Task: estimate the DFT-PBEsol result for ruthenium monosilicide in No. 198 (on the lattice of FeSi).
Answer: average nearest-neighbor distance 2.284 angstrom and average Ru-site bond length (13 nearest neighbors) 2.521 angstrom

Q: What does PET-OMat-S (machine-learned potential) give for the Ni-Ir compound NiIr3 in No. 123?
A: The min. optical phonon freq. at Γ (imag. as negative) is 99.59 cm^-1.

Task: estimate the DFT-PBEsol result for B2 ScCd in Pm-3m (remark: doubtful).
Answer: bulk resistivity at room temperature 21.9 uOhm cm

Q: What does PBE0 give for zinc-blende AlP in F-43m (+2% biaxial strain in the (001) plane, other dimensions held)?
A: The computed energy band gap is 3.01 eV.
When unstrained AlP (F-43m) is measured, the band gap is 2.45 eV (300 K, indirect).

Task: estimate the DFT-r2SCAN result for the hafnium niobium carbide HfNbC2 in No. 141.
Answer: computed energy band gap 0.00 eV

Task: estimate the GW (G0W0@PBE) result for wurtzite boron nitride.
Answer: computed energy band gap 6.72 eV
When BN (phase not stated) is measured, the band gap is 6.4 eV (300 K, indirect).

Task: estimate the DFT-r2SCAN result for pyrite-type osmium diselenide (remark: doubtful).
Answer: near-Fermi-level density of states (DOS, window half-width ≈ 0.4 eV) 0.056 states/eV per atom

Task: estimate the PBEsol+D3 result for Ca2AsCl in No. 166.
Answer: volume 25.0 Å3/atom